DFT results

compound; symmetry; system; method; result
cubic Y₃LuN₄; Pm3̄m; -; DFT-PBE; "elastic Debye temperature 566.1 K; highest zone-centre vibration of the computed cell 445.3 cm⁻¹"
trigonal Sn₂Si₆C₇Ge; P3m1; -; DFT-PBE; "lattice constant a 3.287 Å; lattice constant c 22.26 Å"
cubic Ti₂ReRu; Fm3̄m; -; DFT-PBE; "density of states within about 0.2 eV of the Fermi level 0.742 states/eV per atom; mean Fermi velocity 4.531 10⁵ m/s"
6H-silicon carbide; -; Bi substituting for Si (site 1 of 3), 1 out of 24; PET-OMat-S (machine-learned potential); substitution energy 5.50 eV